formula & space group & case & functional & density of states within about 0.2 eV of the Fermi level [states/eV per atom] & energy relative to the unstrained cell [meV/atom] & uniaxial stress, positive in tension [GPa] \\
\hline
ordered Si$_{0.5}$Ge$_{0.3}$Sn$_{0.2}$ & R3m, #160 & +2.4% strain along the [0001] axis, no transverse cell relaxation & PBEsol & 0.068 & 5.812 & 3.369 \\